compound, system, method, remark, result
InP (F-43m) with Si on 3.7% of the In sites (7.3×10²⁰ cm⁻³), "periodic array of neutral dopants, at the undoped r2SCAN+rVV10 lattice, no spin-orbit coupling", TASK on r2SCAN geometries, the same calculation in HSE06 missed its lab check, rigid-band blue shift of the absorption edge of the undoped host at the same electron density 0.842 eV; optical mass m_opt of the unperturbed host bands filled to the same electron concentration 0.289 mₑ; bare plasma energy for the same number of electrons in the rigid bands of the undoped host 1.86 eV
the reaction CH3CH(CH3)NC(CH3)NC(CH3)CH3* → CH3CH(CH3)NC(CH3)NC(CH2)CH3* + H* on Cu(111), -, harmonic transition-state theory on rev-vdW-DF2, this method missed its lab check on barriers, "decadic logarithm of the forward rate coefficient in s⁻¹ at 200 °C 9.0; decadic logarithm of the forward rate coefficient in s⁻¹ at 300 °C 9.9; decadic logarithm of the forward rate coefficient in s⁻¹ at 400 °C 10.6; common logarithm of the rate constant of the back reaction in s⁻¹ per site, at 300 °C and unit coverages 7.5; log10 of the reaction probability per gas-surface collision at 300 °C -1.3"
solid Ti(C13H14)(OMe)(Me) (C13H14 has SMILES CC(C)(c1ccc[cH-]1)c1ccc[cH-]1), "molecular crystal, P21/c symmetry, primitive-cell Z = 4, hypothetical structure with the Zr analogue as template", rev-vdW-DF2, -, average Ti-O bond distance 1.844 Å; average Ti-C bond distance 2.390 Å; min. intermol. C-H dist. 2.67 Å; min. intermol. O-H dist. 2.42 Å; shortest intermolecular hydrogen–hydrogen contact distance 2.14 Å
Al(CH₃CH(CH₂)CH₃)2Br adsorbed on the Al-terminated Al₃Ta(110) surface, -, optB88-vdW//rev-vdW-DF2, "the same calculation in rev-vdW-DF2 missed its lab check; some starts fell apart, so it may be short-lived", "E_ads (negative if bound) -1.77 eV; formation energy relative to Al(s), HBr(g), CH₄(g) and H₂(g) 2.01 eV"